the reaction Ir(MeCp)(chd)* + H* → Ir(chd)* + MeCpH* on Ir(211), MeCpH: 1-methylcyclopentadiene, chd: 1,3-cyclohexadiene | RPBE//rev-vdW-DF2 (remark: this method puts whole depositions too far uphill) | ΔE of reaction with adsorbates at infinite separation: -1.34 eV
H-covered Ge(001)-2×1, reaction SiHSiH3(g) + H* → SiH2(SiH3)* (insertion in a surface bond) at a surface Ge atom, surface supercell of 2.56 nm² | ωB97M-V//r2SCAN+rVV10 (remark: not checked against measurements; a structure isn't fully relaxed) | reaction energy from separated reactants to product: -2.93 eV
surface reaction CHCHCCHCHC* + O* ⟶ CCHCHCCHC* + OH* on the Ru(10-11) slab | RPBE//rev-vdW-DF2 (remark: not checked against measurements) | ΔE of reaction with adsorbates at infinite separation: 0.11 eV
reaction ring-C6* → chain-C6* on Si-terminated C54-TiSi2(111), chain-C6: a chain of bare carbon atoms, ring-C6: a ring of bare carbon atoms | r2SCAN+rVV10//rev-vdW-DF2 (remark: not checked against measurements; the surface itself rearranges) | ΔE of reaction with adsorbates at infinite separation: -0.92 eV